Simulation summary

orthorhombic WTiIr₂O₈ (space group Cmm2, orthorhombic), +0.5% (100) biaxial strain
functional: r²SCAN
longest O bond length in the first coordination shell: 2.102 angstrom
strain along the (100) plane normal: -0.244 %

monoclinic BeCdHg₄Zn₂Te₈ (space group Cm, monoclinic)
functional: GGA-PBEsol
E_form: -0.22 eV/atom

trigonal CoPt₂Cu₂ (space group P3̄m1, trigonal), uniaxial ε_[0001] = +2.4%, ε⊥ = 0
functional: OFR2
magnetization M: 0.45 μ_B/atom

V2CSb (space group P63/mmc), +1.5% biaxial strain in the (0001) plane
functional: HSE
mean density of states in a window of roughly ±0.2 eV centred on EF: 0.591 states/eV per atom
energy relative to the unstrained structure: 6.585 meV/atom
mean in-plane stress (negative in compression): 5.059 GPa

trigonal Ta₃Cr₂Mo₄ (space group P3̄m1, trigonal), +2.25% uniaxial strain parallel to [11̄00]
functional: HSE
mean density of states in a window of roughly ±0.2 eV centred on EF: 0.476 states/eV per atom
energy relative to the unstrained structure: 4.123 meV/atom
tension-positive uniaxial stress: 2.768 GPa

orthorhombic Cu₂CdSiSe₂Te₂ (space group Fmm2, orthorhombic), -0.75% (100) biaxial strain
functional: r²SCAN
energy relative to the unstrained structure: 0.955 meV/atom
mean in-plane stress (negative in compression): -0.779 GPa

orthorhombic Ta₂OsIr₂NiZn₂ (space group C222, orthorhombic), C222 ordering
functional: GGA-PBEsol
density: 16.35 g cm⁻³
average nearest-neighbor distance: 2.646 angstrom
lattice parameter a: 5.747 angstrom
lattice constant b: 17.18 angstrom
lattice constant c: 6.950 angstrom

Pb2Cd2SnS5 (space group I4mm), -1% biaxial strain in the (110) plane
functional: r²SCAN
V/N: 23.8 Å^3/atom

Zr3Bi2P (space group Cmcm)
functional: HSEsol
mean density of states in a window of roughly ±0.4 eV centred on EF: 0.394 states/eV per atom

tetragonal Mg₂TiNbIr₂Zn₂ (space group P4̄m2, tetragonal)
functional: r²SCAN
V/N: 15.4 Å^3/atom

triclinic Fe₉Al₈In₄ (space group P1, triclinic), +0.75% (100) biaxial strain
functional: r²SCAN
V/N: 15.0 Å^3/atom

tetragonal Mg₂SnSiN₄ (space group I4̄2m, tetragonal), external pressure of 3 GPa
functional: HSE
average electron effective mass: 0.27 m₀